Calculated properties

| Compound | Symmetry | Case | Functional | Remark | Result |
|---|---|---|---|---|---|
| KNaCdTe$_2$ | I$\bar{4}$m2, #119 | - | hybrid DFT (HSE06) | doubtful: it includes the strain energy of another functional's geometry | E$_{form}$ -0.90 eV atom⁻¹ |
| WAl | P4/nmm, #129 | - | DFT (r2SCAN) | - | mean density of states in a window of roughly ±0.2 eV centred on E$_F$ 0.416 states/eV per atom; mean Fermi speed 4.743 10⁵ m/s; VRH shear modulus G 120.5 GPa; Young's modulus E in the Hill approximation 300.9 GPa; c$_{11}$ 321.8 GPa; c$_{12}$ 141.7 GPa |
| CaAg$_2$GeS$_4$ | I222, #23 | - | DFT (PBEsol) | - | average volume per atom 21.0 Å^3/atom |
| Hg$_4$ZnS$_2$Se$_3$ | Imm2, #44 | - | PET-OMat-S (machine-learned potential) | - | incompressibility 46 GPa |
| Bi$_3$SbO$_2$Te$_4$ | Cm, #8 | - | r2SCAN+D3(BJ)-ATM | doubtful | average high-frequency dielectric constant 15.56; zero-frequency electronic refractive index (directional average) 3.945 |
| Au$_2$B | Pnnm, #58 | using the Pt$_2$B cell parameters | DFT (PBEsol) | - | lowest Γ-point phonon frequency excluding acoustic modes (imaginary reported as negative) -44.67 cm⁻¹ |
| ScTlSnBr$_6$ | P312, #149 | - | r2SCAN+rVV10 | - | conduction-band effective mass 2.74 m₀ |
| C15 Laves phase TaV$_2$ | - | - | DFT (PBEsol) | - | lowest Γ-point phonon frequency excluding acoustic modes (imaginary reported as negative) 155.4 cm⁻¹ |
| AuPd2In | P4/mmm | - | DFT (r2SCAN) | - | crystallographic density D$_x$ 13.06 g/cm^3; average nearest-neighbor distance 2.840 Å; a-axis length 4.144 Å; lattice constant c 3.884 Å; average nearest-neighbor distance at the 12-coordinate Pd site 2.870 Å |
| NiAu4Ag | P4/mmm | +1.5% shear strain between [100] and [001] | MACE-MPA-0 (machine-learned potential) | - | lowest Γ-point phonon frequency excluding acoustic modes (imaginary reported as negative) 41.81 cm⁻¹ |
| PbCl2 | P21/m | +1.5% biaxial strain in the (100) plane | DFT (PBEsol) | - | lowest Γ-point phonon frequency excluding acoustic modes (imaginary reported as negative) 39.57 cm⁻¹ |
| AuCd$_2$AlS$_4$ | I$\bar{4}$2m, #121 | - | PET-OMat-S+D3(BJ) (machine-learned potential) | - | E$_{form}$ -0.67 eV atom⁻¹ |
| MgZn2N2 | P-3m1 | +2% biaxial strain in the (0001) plane | LAK | - | calculated band gap 0.96 eV |
| Sr2ZnCd3Ga2Si2 | C2 | - | HISS | - | average volume per atom 22.0 Å^3/atom |
| V$_2$MoO$_8$ | Cmm2, #35 | +1% (001) biaxial strain | mTASK | - | calculated smallest direct gap 2.081 eV |
| TiSn$_3$Se$_8$ | P2/m, #10 | +2.4% uniaxial deformation along [100] | HSEsol | - | calculated band gap 0.00 eV |